| formula | space group | case | theory | remark | result |
|---|---|---|---|---|---|
| Hf3Sn | Pm-3m, #221 | - | DFT-r2SCAN | - | volume 21.5 Å³ per atom |
| NiGe4 | Pmm2, #25 | - | DFT-r2SCAN | - | net spin moment 0.00 Bohr magnetons per atom |
| Re3FeRu2B6 | P-6m2, #187 | - | DFT-r2SCAN | - | volume 10.2 Å³ per atom |
| MgAl2TeSe3 | P1 | - | r²SCAN+rVV10 | - | calculated density 3.90 g/cm^3; decomposition energy (negative if stable) 11 meV atom⁻¹; E_coh 3.87 eV atom⁻¹ |
| Y3MgSn2 | P312, #149 | - | DFT-r2SCAN | - | volume 26.7 Å³ per atom |
| K2MgNbTe4 | I-42m, #121 | - | DFT-r2SCAN | - | net spin moment 0.12 Bohr magnetons per atom |
| Ni2Pd3 | P-3m1 | - | DFT-r2SCAN | - | modulus of rigidity (G) 66 GPa; E-modulus 176 GPa |
| MoCrRu4ZnAl | P4/mmm, #123 | - | DFT-PBEsol | - | bulk elastic modulus 259 GPa |
| Os3CuAl6 | P4/mmm, #123 | - | DFT-r2SCAN | - | modulus of rigidity (G) 125 GPa; E-modulus 309 GPa |
| W3CrPt8 | Fmmm | - | DFT-r2SCAN | - | volume 15.1 Å³ per atom |
| Hf3Ta3Sn5 | P63/mmc, #194 | NM calculation | DFT-r2SCAN | - | volume 20.6 Å³ per atom |
| SnPO3Cl3 | C2/m | (10-1) surface | DFT-r2SCAN | - | surface energy σ 0.07 J/m² |
| Ni2ZrO4 | P2/c, #13 | - | r²SCAN+U | - | calculated density 6.05 g/cm^3; decomposition energy (negative if stable) 39 meV atom⁻¹ |
| Ti4Fe3Pd4Sn4 | P-43m, #215 | - | DFT-r2SCAN | - | modulus of rigidity (G) 51 GPa; E-modulus 136 GPa |
| La2NbO5 | C2/m, #12 | - | DFT-r2SCAN | the magnetic order is undecided | net spin moment 0.00 Bohr magnetons per atom |
| Cu3In3Ga2P2S6 | I-42m | (101) surface | r²SCAN+rVV10 | - | surface energy σ 0.71 J/m² |